Simulation summary

Compound & Space group & System & Theory & Remark & Isotropic ¹⁷⁷Hf hyperfine coupling a [MHz] & Axial ¹⁷⁷Hf hyperfine coupling b (A∥ = a + 2b) [MHz] \\
\hline
monoclinic HfO2 & P2_1/c, No. 14 & La_Hf-W_Hf, charge -1, spin 1, about C1 symmetry, nucleus: Hf with 7 O at 2.04 to 2.24 Å, 3.38 Å from the atom with the most spin & DD-PBE0 on HSE06 geometries & hardly checked against measurements for such a metal; the isotropic part lacks core polarization & 8.85 & 0.28 \\